- (2×1)-reconstructed Si0.5Ge0.5(100) with each dimer atom capped by a single Cl, surface Si atom (bonded to Cl, Si and 2 Ge, and to N of the adsorbate; 1.7 Å below the adsorbate-free surface's top heavy atom) beside intact adsorbed Hf(NMe2)4, areal coverage of 0.82 per square nanometer: r2SCAN on r2SCAN+rVV10 geometries (remark: one random arrangement of the alloy; at best metastable, as a reacted form is lower) Bader charge of Si (ground state) 1.19 e
- (101) face of α-cristobalite SiO2 carrying 4.9 Si–H per nm², etch step (*O)3SiH + H2O(g) → (*O)2SiH(OH) + *OH (H2O breaking the Si-O back bond), simulation cell of 1.63 nm²: HSE06-D3(BJ)//r2SCAN+rVV10 with a ωB97M-V cluster correction (remark: r2SCAN+rVV10 missed its lab check on barriers) activation barrier (from the adsorbed state) 1.55 eV, transition-state energy (relative to the separated reactants) 1.33 eV, reverse barrier 0.82 eV, overall barrier (largest rise from any state to a later one) 1.55 eV
- amorphous gallium zinc oxide with an atomic Ga:Zn ratio of 1:2, O atom (bonded to 4 Zn at 1.94 to 2.04 Å), defect-free, melt-quenched sample 5: LAK on r2SCAN geometries (remark: such values missed their lab check; a learned potential made the glass) quadrupole coupling C_Q of ¹⁷O 4.34 MHz
- (10-10) surface of fluorinated wurtzite-type ZnO, 11.9 F atoms/nm², ligand transfer F* + CH3OH → OCH3* + HF, which hands OCH3 to a top Zn atom (originally bonded to 4 F and 1 O), surface area of 1.34 nm² per cell: r2SCAN+rVV10 (remark: this method missed its lab check on barriers; a higher saddle may lie on the way; the surface is metastable, as it has a lower form) activation barrier (from the adsorbed state) 0.64 eV, transition-state energy (relative to the separated reactants) -0.37 eV, reverse barrier (from the adsorbed products) 0.09 eV, overall barrier (largest rise from any state to a later one, desorption included) 0.97 eV
- slab model of the tetragonal ZrO2 (101) surface (P42/nmc, free-standing, 6 cation layers), indexed on a 3.6 × 3.6 × 5.2 Å cell, with 2 H2O taken up on each face, doped with 1 La for Zr and 1 interstitial H per 45 Å² cell, dopants in the middle layers: r2SCAN+rVV10 (remark: not checked against measurements) mean change on doping in the bond vectors of cation layer 1 (counted from the surface, mean of both faces) 0.09 Å, mean change on doping in the bond vectors of cation layer 2 (counted from the surface, mean of both faces) 0.10 Å, mean change on doping in the bond vectors of cation layer 3 (counted from the surface, mean of both faces) 0.23 Å
- pristine (0001) facet of Co, ordered monolayer of the carboxylic acid C13H10O2 (R-COOH → RCOO* + ½ H2, R = biphenyl-4-yl), 3.17 × 10¹⁴ molecules/cm², 1 per cell: optB88-vdW on rev-vdW-DF2 geometries (remark: not checked against measurements; noisy by about 0.05 eV) work function of the uncoated surface 5.23 eV
- elementary step AlClI3* → AlClI2* + I* on the Al/Cu-terminated θ-CuAl2(101) surface: harmonic transition-state theory on rev-vdW-DF2 (remark: this method missed its lab check on barriers) log10 of the forward rate constant in s⁻¹ (200 °C) 9.4, log10 of the forward rate constant in s⁻¹ (300 °C) 10.0, log10 of the forward rate constant in s⁻¹ (400 °C) 10.3, log10 of the backward rate constant in s⁻¹ (300 °C, per site at unit coverages) 2.4
- β-Si3N4(0001) with 6.0 × 10¹⁴ OH/cm² and 6.0 × 10¹⁴ NH/cm², etch step (*N)SiF3 + HF(g) + H2O(g) → *NH + H2O(g) + SiF4(g) (HF breaking the last Si-N back bond, with H2O as the proton's relay; once the site has reacted with 2 HF), simulation cell of 1.50 nm²: transition-state theory on HSE06-D3(BJ)//r2SCAN+rVV10 with a CCSD(T) cluster correction (remark: r2SCAN+rVV10 missed its lab check on barriers; the adsorbed state has already changed a bond; the reference surface relaxed to a lower form; the surface is metastable, as it has a lower form) log10 of the rate constant of crossing the barrier in s⁻¹ (from the adsorbed state, 25 °C) -14.2, log10 of the rate constant of crossing the barrier in s⁻¹ (from the adsorbed state, 250 °C) -3.2, log10 of the rate constant of crossing the barrier in s⁻¹ (from the adsorbed state, 600 °C) 2.7
- Si at the Ir(111)/TiN(001) coincidence interface, one solute atom per 1.02 nm², with TiN strained 3.6% and 0.3% to fit a 16:11 surface-cell match at 4.3° rotation: GGA-PBEsol (remark: the same calculation in r2SCAN missed its lab check; an idealized interface, with no sites tried inside the TiN) Rice-Wang change in the work of separation per solute atom (negative if embrittling) (solute on the Ir fracture surface) -0.25 eV
- a Ga dangling bond (backed by two As and one O) with added Cl near the interface of Al2O3 on Ga-terminated GaAs(001), 0.7 Å into the GaAs from interface 1, the upper cation-terminated (001) face of GaAs against Al2O3: r²SCAN (remark: one site in one model; the site was built around H, so may be tight; a lower structure may be missing; the passivant also bonds to other atoms; not checked against measurements) passivation reaction energy (negative if exothermic) exchanging atoms with Cl2 molecules (Fermi level at mid-gap of GaAs) -2.00 eV, passivation reaction energy (negative if exothermic) from HCl, releasing 1/2 H2 (Fermi level at mid-gap of GaAs) -1.03 eV
- O solute at the fcc Ir Σ7 (321)[-111] STGB, taking the place of iridium atoms, 3.62 solute atoms per square nanometre: PBEsol + Landauer transport (remark: the same calculation in r2SCAN missed its lab check on pure metals' clean boundaries; may not be converged) specific resistance added to the clean boundary's 0.078 fΩ m², specific resistance 0.802 fΩ m², mean electron reflection probability 61.8 %, Landauer conductance per area 0.7707 ×10¹⁵ S/m²
- hydrogen interstitial defect in amorphous In-Sn-Zn oxide of metal composition In:Sn:Zn = 4:1:1, -1 charge state, OH with O bonded to In×3 (2.25/2.32/2.34 Å), d(H···O) = 2.7 Å to the next O: r²SCAN (remark: a learned potential made the glass; this method's wavenumbers just missed their lab check) harmonic O-H stretch wavenumber 3754 cm-1, O-H bond length 0.965 Å, Bader charge of H 0.56 e
- zinc-blende ZnSe [F-43m, #216], pair made of a Zn-site vacancy and a Zn-site vacancy, most stable geometry for each charge state: DD-r2SCAN (remark: the pair may not be bound; not checked against measurements) transition level above valence band (-2/-3) 1.54 eV, pressure coefficient of the transition level's height above the valence band (-2/-3) -33 meV/GPa, pressure coefficient of the transition level's depth below the conduction band (-2/-3) 103 meV/GPa
- individual Mn adatom at the Ru(0001) B-step with triangular microfacets: transition-state theory on PBEsol (remark: the same calculation in r2SCAN+rVV10 missed its lab check on barriers; the search for paths was incomplete; a saddle lies slightly off the traced path) rate per path of descending the step by a hop (25 °C) 14 s⁻¹, rate per path of descending the step by a hop (100 °C) 2600 s⁻¹, rate per path of descending the step by a hop (250 °C) 960000 s⁻¹, rate per path of descending the step by a hop (400 °C) 2.6e+07 s⁻¹
- h-BN [P6_3/mmc, #194], pair made of a B antisite on the N site and a B antisite on the N site, at the measured lattice, charge +1, spin 1/2, about Cs symmetry, nucleus: N with 3 B at 1.33 to 1.44 Å, 2.73 Å from the atom with the most spin: HSE principal ¹⁴N hyperfine value (smallest in size) -1.91 MHz, principal ¹⁴N hyperfine value (middle in size) -2.26 MHz, principal ¹⁴N hyperfine value (largest in size) 13.5 MHz, core-polarization part of the isotropic ¹⁴N hyperfine coupling -5.13 MHz
- GaN(10-10) clean surface, reaction H2 → H* + H* (dissociative adsorption), A = 0.99 nm² per surface cell: rev-vdW-DF2//r2SCAN+rVV10 (remark: r2SCAN+rVV10 missed its lab check on barriers) activation barrier (from the adsorbed state) 0.10 eV, transition-state energy (relative to the separated reactants) -0.02 eV, reverse barrier 1.28 eV, overall barrier (largest rise from any state to a later one) 0.10 eV